## Ir1 Pt3 Si2 in No. 122, (1 0 3) facet
DFT (r2SCAN) results
surface energy: 2.15 J/m2